Computed values

LaCu9Sn4 (I4/mcm); r2SCAN; nearest-neighbour spacing d(Cu–Cu) 2.51 Å; minimum copper–tin bond distance d_min 2.58 Å; minimum lanthanum–tin bond distance d_min 3.49 Å
La3Sc (C2/m); r2SCAN; nearest-neighbour spacing d(La–La) 3.46 Å; minimum lanthanum–scandium bond distance d_min 3.56 Å
Ca3La3Ni4 (Amm2); r2SCAN; nearest-neighbour spacing d(Ni–Ni) 2.45 Å; minimum lanthanum–nickel bond distance d_min 2.92 Å; minimum calcium–nickel bond distance d_min 3.09 Å
C17H13CoN2Se2 (P-1); r2SCAN+rVV10; minimum hydrogen–carbon bond distance d_min 1.08 Å; minimum nitrogen–carbon bond distance d_min 1.33 Å; nearest-neighbour spacing d(C–C) 1.35 Å; minimum carbon–selenium bond distance d_min 1.89 Å; minimum cobalt–carbon bond distance d_min 2.05 Å
LaYCu3 (Cmcm); r2SCAN; nearest-neighbour spacing d(Cu–Cu) 2.48 Å; minimum yttrium–copper bond distance d_min 2.90 Å; minimum lanthanum–copper bond distance d_min 3.11 Å
YSc4In15 (P4/mmm); r2SCAN; nearest-neighbour spacing d(In–In) 3.16 Å; minimum scandium–indium bond distance d_min 3.17 Å; minimum yttrium–indium bond distance d_min 3.20 Å
ZrCoGa2 (I4mm); r2SCAN; minimum cobalt–gallium bond distance d_min 2.42 Å; minimum zirconium–cobalt bond distance d_min 2.66 Å; minimum zirconium–gallium bond distance d_min 2.79 Å
Cs2ZnTeS (P21/m); r2SCAN+rVV10; minimum zinc–sulfur bond distance d_min 2.18 Å; minimum zinc–tellurium bond distance d_min 2.65 Å; minimum cesium–sulfur bond distance d_min 3.35 Å
Cs2NaVS4 (P21/m); r2SCAN+rVV10; minimum vanadium–sulfur bond distance d_min 2.13 Å; minimum sodium–sulfur bond distance d_min 2.72 Å; minimum cesium–sulfur bond distance d_min 3.47 Å
La6YS8 (Fm-3m); r2SCAN+rVV10; minimum yttrium–sulfur bond distance d_min 2.78 Å; minimum lanthanum–sulfur bond distance d_min 2.92 Å
CoNiZn2 (P4/mmm); r2SCAN; minimum cobalt–zinc bond distance d_min 2.48 Å; minimum nickel–zinc bond distance d_min 2.48 Å
YScIn2 (P4/mmm); r2SCAN; minimum scandium–indium bond distance d_min 3.23 Å; minimum yttrium–indium bond distance d_min 3.23 Å
CaBi2ScO6 (R3); r2SCAN; minimum scandium–oxygen bond distance d_min 2.07 Å; minimum bismuth–oxygen bond distance d_min 2.27 Å; minimum calcium–oxygen bond distance d_min 2.30 Å
Rb2LiMoF6 (Fm-3m); r2SCAN+U; minimum molybdenum–fluorine bond distance d_min 2.07 Å; minimum lithium–fluorine bond distance d_min 2.10 Å; minimum rubidium–fluorine bond distance d_min 2.95 Å
Sr7Mn7O20 (P2/m); r2SCAN+U; minimum manganese–oxygen bond distance d_min 1.86 Å; minimum strontium–oxygen bond distance d_min 2.59 Å
Sr3MgIrO6 (R-3c); r2SCAN; minimum iridium–oxygen bond distance d_min 2.02 Å; minimum magnesium–oxygen bond distance d_min 2.17 Å; minimum strontium–oxygen bond distance d_min 2.47 Å
Ca2Ir3CuGe4 (P-4m2); r2SCAN; minimum iridium–germanium bond distance d_min 2.45 Å; minimum copper–germanium bond distance d_min 2.48 Å; minimum calcium–iridium bond distance d_min 3.21 Å
Na2MnOsO6 (I4/m); r2SCAN+U; minimum osmium–oxygen bond distance d_min 1.85 Å; minimum manganese–oxygen bond distance d_min 1.91 Å; minimum sodium–oxygen bond distance d_min 2.44 Å
Nb3RhIr2 (P4/mmm); r2SCAN; minimum niobium–iridium bond distance d_min 2.79 Å; minimum niobium–rhodium bond distance d_min 2.79 Å
AgCd (Pm-3m); r2SCAN; minimum silver–cadmium bond distance d_min 2.90 Å
Sc3Co4Al (Pmmm); r2SCAN; minimum cobalt–aluminum bond distance d_min 2.56 Å; minimum scandium–cobalt bond distance d_min 2.60 Å
HfCo2P2 (I4/mmm); r2SCAN; minimum cobalt–phosphorus bond distance d_min 2.19 Å; minimum hafnium–phosphorus bond distance d_min 2.83 Å
La4Ir2Au (R-3m); r2SCAN+rVV10; minimum lanthanum–iridium bond distance d_min 2.84 Å; minimum lanthanum–gold bond distance d_min 3.15 Å
Ba2PtSb3 (Fmmm); r2SCAN+rVV10; minimum platinum–antimony bond distance d_min 2.57 Å; minimum barium–antimony bond distance d_min 3.49 Å
TlS2O6F2 (P-3); r2SCAN+rVV10; minimum sulfur–oxygen bond distance d_min 1.45 Å; minimum sulfur–fluorine bond distance d_min 1.56 Å; minimum thallium–oxygen bond distance d_min 2.48 Å
Fr2Al2Sb2O7 (P-3m1); r2SCAN; minimum aluminum–oxygen bond distance d_min 1.71 Å; minimum antimony–oxygen bond distance d_min 1.96 Å; minimum francium–oxygen bond distance d_min 3.16 Å
PtCu2Zn5 (I4/mmm); r2SCAN; minimum copper–zinc bond distance d_min 2.55 Å; minimum platinum–zinc bond distance d_min 2.68 Å; nearest-neighbour spacing d(Zn–Zn) 2.68 Å
TiNbS4 (P2/m); r2SCAN+rVV10; minimum titanium–sulfur bond distance d_min 2.43 Å; minimum niobium–sulfur bond distance d_min 2.46 Å
Sc2PtAg (Fm-3m); r2SCAN; minimum scandium–silver bond distance d_min 2.89 Å; minimum scandium–platinum bond distance d_min 2.89 Å
Hf3Zr3CuSb2 (P-62m); r2SCAN; minimum zirconium–copper bond distance d_min 2.64 Å; minimum zirconium–antimony bond distance d_min 2.97 Å; minimum hafnium–antimony bond distance d_min 3.00 Å
KTlPtF6 (P-31c); r2SCAN; minimum platinum–fluorine bond distance d_min 1.95 Å; minimum potassium–fluorine bond distance d_min 2.69 Å; minimum thallium–fluorine bond distance d_min 2.74 Å
Rb3AuPo (P63/m); r2SCAN+rVV10; nearest-neighbour spacing d(Au–Au) 2.67 Å; minimum rubidium–gold bond distance d_min 3.31 Å; minimum rubidium–polonium bond distance d_min 3.75 Å